TiWB2 [Amm2, orthorhombic], neutral vacancy on the titanium sublattice (V_{Ti}), 28-atom cell, from the pure elements | HSE (remark: doubtful: it includes the strain energy of another functional's geometry) | formation energy 5.68 eV
CuF3 [P6322, hexagonal], neutral oxygen interstitial (O_{i}), 24-atom cell, Cu-rich | r2SCAN+D3(BJ)-ATM (remark: doubtful: it includes the strain energy of another functional's geometry) | formation energy -0.32 eV
La2Cu3Ga4Al [P-4m2, tetragonal], neutral vacancy on the gallium sublattice (V_{Ga}) (site 2 of 3), 30-atom cell, from the pure elements | r2SCAN+SOC | formation energy 2.02 eV
Cd3Zn3S2Se4 [P3m1, trigonal], neutral vacancy on the sulfur sublattice (V_{S}) (next to 4 Cd), 48-atom cell, from the pure elements | DFT-LDA (remark: doubtful: it includes the strain energy of another functional's geometry) | formation energy 3.22 eV
MgHg3Zn2Te6 [P3m1], neutral Hg interstitial, 36-atom cell, from the pure elements | HSE (remark: doubtful: it includes the strain energy of another functional's geometry) | formation energy 1.87 eV
Mg3HfNi4 [P4/mmm, tetragonal], neutral vacancy on the magnesium sublattice (V_{Mg}) (next to 1 Hf, 5 Mg and 8 Ni), 32-atom cell, from the pure elements | GGA-PBEsol | formation energy 2.30 eV
Ag7Cu [Fm-3m, cubic], neutral nitrogen interstitial (N_{i}), 32-atom cell, from the pure elements | r2SCAN+D3(BJ) (remark: doubtful) | formation energy 2.78 eV
Sn3PtS8 [R-3m, rhombohedral], neutral platinum antisite on the sulfur site (Pt_{S}) (next to 3 Sn), 24-atom cell, from the pure elements | MACE-MPA-0+D3(BJ) (machine-learned potential) | formation energy 1.60 eV
W2Sn2S7Se [Cm], neutral Sn-on-W antisite, 36-atom cell, from the pure elements | r²SCAN (remark: doubtful: a reported test of magnetic order or of stability may not show what is said of it) | formation energy 0.28 eV
Li5IrO4 [C2/m, monoclinic], neutral hydrogen interstitial (H_{i}), 30-atom cell, from the pure elements | MS1 (remark: doubtful: it includes the strain energy of another functional's geometry) | formation energy 0.07 eV
Sr4Zn3Ga [Pmm2, orthorhombic], neutral vacancy on the zinc sublattice (V_{Zn}) (site 1 of 3), 32-atom cell, from the pure elements | GGA-PBEsol | formation energy 0.68 eV
Hf4TiS10 [P-3m1, trigonal], neutral vacancy on the sulfur sublattice (V_{S}) (site 1 of 5), 45-atom cell, from the pure elements | rVV10 | formation energy 4.02 eV